Calculated properties

According to DFT (r2SCAN), a substitutional germanium impurity at the zirconium site (Ge_Zr) in HfZrO4 (space group Cmmm, no. 65) has a distance from the Ge atom to its nearest neighbour, O (charge +1) of 1.89 Å, a displacement of the Ge atom from the lattice site (charge +1) of 0.12 Å, a distance from the Ge atom to its nearest neighbour, O (charge 0) of 1.95 Å and a displacement of the Ge atom from the lattice site (charge 0) of 0.00 Å.